formula & space group & system & method & result & experiment \\
\hline
alpha-gallium mononitride & - & uniaxial strain ε = +1.5% along [11-20] & RPBE & lowest zone-centre optic mode frequency (negative when imaginary) 135.5 1/cm; orientationally averaged electronic relative permittivity ε$_r$,∞ 6.161; direction-averaged n(0) 2.482 & unstrained GaN (P63mc): electronic permittivity = 5.35, refractive index = 2.32 (at 1550 nm) \\
tetragonal Ga$_2$InP$_2$Sb & I-4m2, No. 119 & - & PET-OMat-S (machine-learned potential) & lowest zone-centre optic mode frequency (negative when imaginary) 60.60 1/cm & - \\
orthorhombic Na$_2$O$_2$Pt & Immm, No. 71 & uniaxial strain ε = +0.5% along [001] & DFT (PBE) & lowest zone-centre optic mode frequency (negative when imaginary) 118.2 1/cm; orientationally averaged electronic relative permittivity ε$_r$,∞ 4.441; direction-averaged n(0) 2.107 & - \\
tetragonal AlAuNi$_6$ & P4/mmm, No. 123 & - & EAM (force field) & lowest zone-centre optic mode frequency (negative when imaginary) 102.5 1/cm & - \\
hexagonal chromium(III) nitride & P-6m2, No. 187 & - & DFT (PBE) & lowest zone-centre optic mode frequency (negative when imaginary) 558.9 1/cm & - \\
orthorhombic Al$_2$B$_4$N$_5$P & Amm2, No. 38 & - & PET-MAD-S 1.6+D3(BJ) (machine-learned potential) & lowest zone-centre optic mode frequency (negative when imaginary) -183.7 1/cm & - \\
orthorhombic BaHfNbO$_6$Sr & Pmmm, No. 47 & - & SevenNet-0 (machine-learned potential) & lowest zone-centre optic mode frequency (negative when imaginary) 40.85 1/cm & - \\
monoclinic S$_4$Tl$_2$ZnZr & C2/m, No. 12 & - & MACE-MPA-0 (machine-learned potential) & lowest zone-centre optic mode frequency (negative when imaginary) -53.31 1/cm & - \\
tetragonal Pb$_4$Se$_5$Sn & I4/mmm, No. 139 & - & PET-OMAD-S (machine-learned potential) & lowest zone-centre optic mode frequency (negative when imaginary) -34.21 1/cm & - \\
zinc aluminum selenide & - & nanosheet & DFT (PBEsol) & lowest zone-centre optic mode frequency (negative when imaginary) 31.06 1/cm & - \\
tetragonal As$_2$BGa & P-4m2, No. 115 & - & optB88-vdW & lowest zone-centre optic mode frequency (negative when imaginary) 122.6 1/cm & - \\
rhombohedral Cd$_5$SSe$_6$Zn$_2$ & R3m, No. 160 & - & Stillinger-Weber (force field) & lowest zone-centre optic mode frequency (negative when imaginary) 29.42 1/cm & - \\
trigonal ordered In$_{0.5}$Ga$_{0.5}$P & P3m1, No. 156 & - & GFN1-xTB (tight binding) & lowest zone-centre optic mode frequency (negative when imaginary) 54.47 1/cm & - \\
orthorhombic BiSbSe$_4$ & Cmmm, No. 65 & - & MACE-MPA-0 (machine-learned potential) & lowest zone-centre optic mode frequency (negative when imaginary) -48.48 1/cm & - \\
cubic HgLa$_3$N & Pm-3m, No. 221 & at 1 gigapascals & PET-MAD-S 1.6 (machine-learned potential) & lowest zone-centre optic mode frequency (negative when imaginary) 31.24 1/cm & - \\
tetragonal BiGaO$_3$ & I4/mcm, No. 140 & - & DFT (PBE) & lowest zone-centre optic mode frequency (negative when imaginary) -190.6 1/cm; orientationally averaged electronic relative permittivity ε$_r$,∞ 7.754; direction-averaged n(0) 2.784 & - \\
YAl2InN4 & P2/m & - & PET-MAD-S 1.6 (machine-learned potential) & lowest zone-centre optic mode frequency (negative when imaginary) 128.9 1/cm & - \\
rhombohedral Bi$_2$O$_6$SnSr & R32, No. 155 & - & MACE-MPA-0 (machine-learned potential) & lowest zone-centre optic mode frequency (negative when imaginary) -121.0 1/cm & - \\
EuGe2-type barium silicide & - & -4.5% (0001) biaxial strain & revPBE & lowest zone-centre optic mode frequency (negative when imaginary) 131.1 1/cm & - \\
CuPt-ordered In$_{0.5}$Ga$_{0.5}$Sb & R3m, No. 160 & -0.75% (0001) biaxial strain & PET-OMat-S (machine-learned potential) & lowest zone-centre optic mode frequency (negative when imaginary) 31.41 1/cm & - \\
orthorhombic SSe$_6$Zn$_7$ & Imm2, No. 44 & - & Stillinger-Weber (force field) & lowest zone-centre optic mode frequency (negative when imaginary) 49.35 1/cm & - \\
orthorhombic HfO$_4$Sn & Pnc2, No. 30 & - & DFT (PBEsol) & lowest zone-centre optic mode frequency (negative when imaginary) 113.7 1/cm; orientationally averaged electronic relative permittivity ε$_r$,∞ 4.632; direction-averaged n(0) 2.152 & - \\
Zn2SeS & P-4m2 & +2% biaxial strain in the (001) plane, other dimensions held & DFT (PBE) & lowest zone-centre optic mode frequency (negative when imaginary) 71.62 1/cm & - \\
fluorite-type cobalt disilicide & - & +1.6% (001) biaxial strain & DFT (PBEsol) & lowest zone-centre optic mode frequency (negative when imaginary) 319.4 1/cm & - \\